Simulation summary

According to CCSD(T)//ωB97X-D3(BJ), the electron-attachment-induced fragmentation of vapor-phase ReO3H into ReO3⁻ and neutral H (remark: not checked against measurements; some of this molecule's thresholds have a large triples correction) has a thermochemical threshold energy at 0 K of -0.03 eV. At the r²SCAN-D4//ωB97X-D3(BJ) level, the gas-phase dissociative electron attachment e⁻ + Sc(OMe) → Sc + OCH3⁻ (remark: not checked against measurements) shows a thermochemical threshold energy at 0 K of 3.21 eV. At the PBE0-D3(BJ)//ωB97X-D3(BJ) level, the gas-phase ion-pair formation e⁻ + Ir(MeCp)(CO) → Ir(MeCp)⁻ + CO⁺ + e⁻ (remark: not checked against measurements; a ground state's spin is unsure) shows a thermochemical threshold energy at 0 K of 16.07 eV. At the r²SCAN-D4//ωB97X-D3(BJ) level, the dipolar dissociation (DD) channel e⁻ + CF2 → F⁻ + [CF]⁺ + e⁻ (gas phase) (remark: not checked against measurements) shows a thermochemical threshold energy at 0 K of 11.44 eV. According to ωB97M-V//ωB97X-D3(BJ), the gas-phase dissociative electron attachment e⁻ + CF3C≡CH → CF2CCH⁻ + F (parent molecule: 3,3,3-trifluoropropyne) (remark: not checked against measurements) has a thermochemical threshold energy at 0 K of 3.79 eV. According to r²SCAN-D4//ωB97X-D3(BJ), the gas-phase dissociative electron attachment e⁻ + Ru(MeCp)H → RuH + MeCp⁻ (remark: not checked against measurements) has a thermochemical threshold energy at 0 K of 2.15 eV. At the CCSD(T)//ωB97X-D3(BJ) level, the gas-phase dissociative ionization e⁻ + V(NMe2) → V + NMe2⁺ + 2 e⁻ (remark: not checked against measurements; a ground state's spin is unsure; the ion is taken intact, though it has a lower isomer) shows a thermochemical threshold energy at 0 K of 11.93 eV. At the B2GP-PLYP-D3(BJ)//ωB97X-D3(BJ) level, the gas-phase dissociative electron attachment e⁻ + GaMe2(NH3) → GaMe(NH3) + CH3⁻ (remark: not checked against measurements) shows a thermochemical threshold energy at 0 K of 1.67 eV. At the B2GP-PLYP-D3(BJ)//ωB97X-D3(BJ) level, the gas-phase dissociative ionization e⁻ + AsCl2(SMe) → AsCl(SMe)⁺ + Cl + 2 e⁻ (remark: not checked against measurements) shows a thermochemical threshold energy at 0 K of 10.69 eV. According to PBE0-D3(BJ)//ωB97X-D3(BJ), the gas-phase ion-pair formation e⁻ + C2H3Cl → CH2CCl⁺ + H⁻ + e⁻ (parent molecule: chloroethylene) (remark: not checked against measurements) has a thermochemical threshold energy at 0 K of 12.05 eV. According to ωB97M-V//ωB97X-D3(BJ), dissociative electron attachment to gas-phase WHF4 yielding H⁻ and WF4 (remark: not checked against measurements) has a thermochemical threshold energy at 0 K of 1.52 eV. According to B2GP-PLYP-D3(BJ)//ωB97X-D3(BJ), the gas-phase ion-pair formation e⁻ + BH(NEtMe) → BH⁻ + NEtMe⁺ (rearranged) + e⁻ (remark: not checked against measurements) has a thermochemical threshold energy at 0 K of 9.74 eV.